Computed values

tetragonal ZrMg₃Sc₄ (P4/mmm) by r²SCAN → shear modulus of elasticity 31.0 GPa, E 78.4 GPa, Poisson coefficient 0.26, crystal density 3.02 g/cm3, modulus of hydrostatic compression 55.1 GPa, AU 3.3
tetragonal Zn₂Ru₂CaB (P4/mmm) by r²SCAN → shear modulus of elasticity 53.0 GPa, E 139 GPa, Poisson coefficient 0.31, crystal density 6.73 g/cm3, modulus of hydrostatic compression 118 GPa, AU 1.5
orthorhombic Bi₂RhBa₅ (Pbam) by r2SCAN+rVV10 → shear modulus of elasticity 15.7 GPa, E 39.8 GPa, Poisson coefficient 0.27, crystal density 6.33 g/cm3, modulus of hydrostatic compression 27.7 GPa, AU 0.45
orthorhombic Zn₃CuLa₃ (Imm2) by r²SCAN → shear modulus of elasticity 13.1 GPa, E 35.8 GPa, Poisson coefficient 0.37, crystal density 6.54 g/cm3, modulus of hydrostatic compression 44.5 GPa, AU 5.1